{"formula": "orthorhombic Sr4PdZn3", "sg": "Pmm2", "case": "neutral Sr vacancy (V_Sr) (next to 4 Pd, 6 Sr and 3 Zn), 32-atom cell", "xc": "DFT-PBEsol", "density of states within about 0.4 eV of the Fermi level [states/eV per atom]": 0.664}
{"formula": "monoclinic ordered NbMo0.5W0.5Se4", "sg": "Pm", "xc": "PET-MAD-S 1.6 (machine-learned potential)", "remark": "doubtful: it includes the strain energy of another functional's geometry", "energy of formation [eV/atom]": -0.82}
{"formula": "tetragonal ThCo2P2", "sg": "P4/nmm", "case": "As replacing P (As_P) (4-fold site), 1 in 12", "xc": "DFT-r2SCAN", "lattice constant a [Å]": 4.043, "lattice constant c [Å]": 9.055, "mean distance from the doped site to its 4 nearest neighbours [Å]": 2.310, "change in volume per atom [%]": 0.853}
{"formula": "rhombohedral Sr2CuO2Cl", "sg": "R-3m", "case": "S replacing Cl (S_Cl), 1 in 4", "xc": "DFT-r2SCAN", "net spin moment of the cell [μB]": 1}
{"formula": "hexagonal Nb2Mn3Al", "sg": "P63/mmc", "case": "Zr replacing Nb (Zr_Nb), 1 in 12", "xc": "DFT-r2SCAN", "remark": "doubtful", "density of states within about 0.4 eV of the Fermi level [states/eV per atom]": 0.869, "spin polarisation near the Fermi level [%]": 2.03, "net spin moment of the cell [μB]": 23.9, "largest spin moment on one atom [μB]": 3.238}
{"formula": "monoclinic MoReS3Se", "sg": "Cm", "case": "two-dimensional crystal, 1 layer", "xc": "r²SCAN+D3(BJ)", "density of states within about 0.2 eV of the Fermi level [states/eV per atom]": 0.523}
{"formula": "rhombohedral Ti4VC2N3", "sg": "R3m", "case": "O replacing N (O_N) (site 3 of 3), 1 in 12", "xc": "DFT-r2SCAN", "substitution energy [eV]": -2.13}
{"formula": "tetragonal BeCd3Te4", "sg": "I-42m", "xc": "DFT-r2SCAN", "energy of formation [eV/atom]": -0.52}
{"formula": "tetragonal Zn2TiO4", "sg": "P4322", "case": "Sn replacing Zn (Sn_Zn) (6-fold site), 1 in 8", "xc": "DFT-HSE06", "remark": "doubtful: a hybrid seldom loses a moment, so this one has probably kept a false state from its start", "calculated widest gap near the Fermi level [eV]": 2.424, "calculated gap between filled and empty levels [eV]": 0.926, "net spin moment of the cell [μB]": 0.000, "largest spin moment on one atom [μB]": 0.874, "experimental value": "undoped Zn2TiO4 (cubic inverse spinel, Fd-3m): optical gap = 3.44 eV (direct Tauc plot, phase assigned within multiphase powder, diffuse reflectance Tauc plot)"}
{"formula": "CaZn3Ge2", "sg": "C2/m", "case": "(001) surface, 13.5 Å film", "xc": "DFT-HSE06", "density of states within about 0.2 eV of the Fermi level [states/eV per atom]": 0.219}
{"formula": "Na2Li2ZrO4", "sg": "C2/m", "case": "neutral Li interstitial, 27-atom cell", "xc": "DFT-PBEsol", "largest spin moment on one atom [μB]": 0.021}
{"formula": "Ti2TaZn6", "sg": "P6/mmm", "xc": "optPBE-vdW", "density of states within about 0.2 eV of the Fermi level [states/eV per atom]": 0.757}
{"formula": "Ti3VPd8", "sg": "C2/m", "xc": "DFT-r2SCAN", "mean distance from V to its 12 nearest neighbours [Å]": 2.754, "mean distance from Ti to its 12 nearest neighbours [Å]": 2.768}
{"formula": "NiAgSe3", "case": "(010) film, about 12 Å thick (on the ordered crystal's own axes), with Te for the outermost Se", "xc": "DFT-r2SCAN", "calculated band gap [eV]": 0.00}
{"formula": "cubic perovskite SrSiO3", "case": "neutral interstitial F atom (F_i), 40-atom cell", "xc": "r²SCAN+rVV10", "net spin moment of the cell [μB]": 1, "largest spin moment on one atom [μB]": 0.451}
{"formula": "monoclinic Pt8Zn3", "sg": "C2/m", "xc": "PET-OMAD-S (machine-learned potential)", "energy of formation [eV/atom]": -0.28}
{"formula": "tetragonal CaPt2AlGe(100)", "sg": "P4/nmm", "case": "6.1 Å film", "xc": "DFT-HSE06", "remark": "doubtful", "density of states within about 0.2 eV of the Fermi level [states/eV per atom]": 0.305}
{"formula": "tetragonal Ru4Rh5(110)", "sg": "I4/mmm", "case": "11.3 Å film", "xc": "vdW-DF3-opt1", "remark": "doubtful: it includes the strain energy of another functional's geometry", "surface energy [J/m2]": 3.53}
{"formula": "Mg2Zn3S4Se", "sg": "Cm", "case": "(010) surface, 7.8 Å film", "xc": "DFT-PBEsol", "ionization energy [eV]": 6.14}
{"formula": "tetragonal NiAl8", "sg": "I4/mmm", "xc": "DFT-PBEsol", "density of states within about 0.4 eV of the Fermi level [states/eV per atom]": 0.429}
{"formula": "orthorhombic Ba2Pt3PdGa4", "sg": "C222", "case": "neutral Pd-on-Ga antisite defect (Pd_Ga) (site 1 of 3), 30-atom cell", "xc": "DFT-r2SCAN", "mean outward shift of the defect site's first shell of neighbours [Å]": 0.139, "largest shift of a host atom [Å]": 0.140}
{"formula": "thiospinel Sc2MnS4", "case": "neutral Sc vacancy (V_Sc), 28-atom cell, from the pure elements", "xc": "PET-OMat-S (machine-learned potential)", "remark": "not the ground state", "defect formation energy [eV]": 7.28}
{"formula": "trigonal ordered Ba0.5Sr0.5AgP", "sg": "P-3m1", "case": "Ge replacing P (Ge_P), 1 in 8", "xc": "EV93", "remark": "doubtful: the moment doesn't fit the electron count, so bands are partly filled on this k-mesh", "net spin moment of the cell [μB]": 0.527, "largest spin moment on one atom [μB]": 0.078}
{"formula": "NbWCo4", "sg": "P-3m1", "case": "neutral W-on-Nb antisite, 36-atom cell", "xc": "DFT-HSE06", "density of states within about 0.4 eV of the Fermi level [states/eV per atom]": 0.814}